Simulation summary

alpha-quartz SiO2 (P3221), Ge on Si's site next to N on O's site, charge -1 by r²SCAN (remark: such values missed their lab check) → initial-state shift in O 1s core-electron binding energy (ΔCEBE) from its perfect-crystal value, for a single atom 2.2 Å from the defect center -1.29 eV, initial-state shift in Si 2p core-electron binding energy (ΔCEBE) from its perfect-crystal value, for a single atom 2.2 Å from the defect center -1.99 eV, initial-state O 1s core-level binding-energy shift relative to the perfect crystal (single atom 2.3 Å from the defect center, lower value of the 2 inequivalent sites at that distance) -1.32 eV, initial-state chemical shift of the oxygen 1s binding energy, referenced to the perfect lattice, for the atom with the higher value of 2 distinct kinds lying 2.3 Å from the centre of the defect -1.26 eV, initial-state shift in O 1s core-electron binding energy (ΔCEBE) from its perfect-crystal value, for a single atom 3.0 Å from the defect center -1.22 eV, initial-state shift in Si 2p core-electron binding energy (ΔCEBE) from its perfect-crystal value, for a single atom 3.1 Å from the defect center -0.99 eV